DFT results

* ordered Mg$_{0.5}$Zn$_{0.5}$O (R-3m, rhombohedral), neutral Li$_{\mathrm{i}}$ center, vs. pure elements, 28 atoms/cell: GGA-PBEsol formation enthalpy 2.8 eV
* rhombohedral sodium niobate (R3c, rhombohedral): GGA-PBE calculated energy gap 2.9 eV [lab value: NaNbO3 (perovskite, Pbcm): band gap = 3.3 eV]
* C$_{2}$Hf$_{3}$N (I4/mmm, tetragonal), (001) slab, thickness t = 20.6 Å: GGA-PBE density of states N(E) averaged over approximately E$_{F}$ ± 0.2 eV 0.176 states/eV per atom
* ordered RuP$_{0.5}$As$_{0.5}$ (Pmc2$_{1}$, orthorhombic), (010) slab, thickness t = 13.0 Å: GGA-PBE specific surface energy 1.9 J m-2